Computed values

PBEsol run on CuTi2Sb2P (space group Cm, No. 8) finished: longitudinal wave speed c_L in a polycrystal = 5.215 km s⁻¹, transverse acoustic velocity v_T in polycrystalline form = 2.795 km s⁻¹, elastic Debye temperature θ_D = 358.2 K
PBEsol run on Ti4GaSn (space group C2/m, No. 12) finished: longitudinal wave speed c_L in a polycrystal = 5.812 km s⁻¹, transverse acoustic velocity v_T in polycrystalline form = 3.188 km s⁻¹, elastic Debye temperature θ_D = 413.3 K
PBEsol run on Mg4SiGeO8 (space group F-43m, No. 216) finished: longitudinal wave speed c_L in a polycrystal = 9.007 km s⁻¹, transverse acoustic velocity v_T in polycrystalline form = 5.249 km s⁻¹, elastic Debye temperature θ_D = 811.6 K
PBEsol run on ScPdCu (space group Cmcm) finished: longitudinal wave speed c_L in a polycrystal = 4.940 km s⁻¹, transverse acoustic velocity v_T in polycrystalline form = 2.342 km s⁻¹, elastic Debye temperature θ_D = 311.9 K